Computed values

With GGA-PBEsol, we obtain for PtCuGa2 (#123) an E_form of -0.32 eV atom⁻¹.
With GGA-PBEsol, we obtain for InAlN2 (#123) a V/N of 10.7 Å3/atom.
With GGA-PBE, we obtain for NiSi (#59) (ε = +1.5% along [010], all other strain components zero) an electronic DOS in a window of about ±0.2 eV centered on the Fermi energy of 0.281 states/eV per atom and an average vF of 5.732 10⁵ m/s.
Calculations on GaAl4Sb5 (#44) (-0.75% (100) biaxial strain) with PET-MAD-S 1.6 (machine-learned potential) yield a strain energy of 1.060 meV atom⁻¹ and a ⟨σ∥⟩ (tension positive) of -0.775 GPa.
With GGA-PBE, we obtain for Si2GeN4 (#11) (under +3.6% shear between [100] and [010]) a direction-averaged hole mass mh (harmonic mean) of 1.143 m_0, a strain energy of 3.716 meV atom⁻¹ and a shear stress τ of 2.920 GPa.
With GGA-PBE, we obtain for CuInO2 (#99) (P = 2 GPa) a unit-cell edge length a of 3.972 Å, a c-axis length of 3.173 Å, a crystallographic density Dx of 6.979 g/cm^3, a mean distance to the closest neighbouring atom of 2.070 Å, a distance from oxygen to the closest atom in its first coordination shell of 1.997 Å and a relative volume change of -4.847 %.
With HSE, we obtain for PTaO4 (#65) (+3% [010] uniaxial strain) a theoretical Eg of 0.00 eV.
Calculations on CoCu (#156) (+0.75% (0001) biaxial strain) with WC yield a net magnetic moment μ of 0.79 μB per atom.
Calculations on chalcopyrite CuGaTe2 with TPSS yield a theoretical Eg of 0.32 eV. When it is measured, the band gap is 1.23 eV (chalcopyrite).
Calculations on GaBP2 (#115) with r2SCAN+rVV10 yield a theoretical minimum direct band gap of 0.954 eV.
Calculations on NaCl-type ScS (-1.5% (110) biaxial strain) with PET-OMAD-S (machine-learned potential) yield a lowest optical phonon frequency at Γ (imaginary shown as negative) of 333.2 cm⁻¹.
Calculations on cinnabar-type HgTe with HSE yield a theoretical minimum direct band gap of 0.990 eV. Measurements on HgTe (zincblende, F-43m) find a band gap of 0.0 eV (298 K, zero-gap, direct).
With GGA-PBEsol, we obtain for CoPt2NiSi4 (Pm) (-2% uniaxial strain along [001]) a theoretical Eg of 0.00 eV.
Calculations on alpha-GaPO4 (#152) (-1.5% [11-20] uniaxial strain) with GGA-PBE (remark: doubtful) yield a direction-averaged hole mass mh (harmonic mean) of 7.274 m_0.
Calculations on Ta3W3N4 (#99) (-0.5% [110] uniaxial strain) with SCAN yield an electronic DOS in a window of about ±0.2 eV centered on the Fermi energy of 0.263 states/eV per atom.
Calculations on AgBiPI (R3m) with GGA-PBEsol yield a unit-cell edge length a of 4.073 Å, a c-axis length of 21.48 Å, a crystallographic density Dx of 7.665 g/cm^3 and a mean distance to the closest neighbouring atom of 2.796 Å.